Simulation summary

K2PdC2 in P-3m1 was studied in HSE06 hybrid DFT, where its bulk modulus K at the HSE06 level equals 35 GPa, its shear modulus (HSE06) equals 16 GPa and its modulus of elasticity (HSE06) equals 41 GPa.
Within r²SCAN+rVV10, Cs2NaInF6 in Fm-3m, No. 225 is found to have a heat of formation of -3.07 eV atom⁻¹.
SrLa2Fe2O7 in I4mm, No. 107 was studied in r²SCAN+U, where its total magnetic moment per atom equals 0.00 μB per atom.
CaB2O4 in P21 was studied in r2SCAN meta-GGA, where its ρ_calc equals 3.32 g/cm3, its energy relative to competing phases equals 43 meV/atom and its cohesion energy equals 6.58 eV atom⁻¹. As measured, CaB2O4 (calciborite, Pccn) has a density of 2.885 g/cm³ (X-ray density).
CdFeS2 in P-4m2, No. 115 was studied in r2SCAN meta-GGA, where its heat of formation equals -0.61 eV atom⁻¹.
Within r2SCAN meta-GGA, FeZn3 in Pm-3m, No. 221 is found to have an energy of the lowest non-ferromagnetic order relative to the ferromagnetic state of 39 meV per magnetic atom.
Na6BiSb in P-6m2, No. 187 was studied in DFT (PBE), where its heat of formation equals -0.42 eV atom⁻¹.
Ca2Mn2SbAs3 in Imm2 was studied in r²SCAN+rVV10, where its total magnetic moment per atom equals 0.00 μB per atom.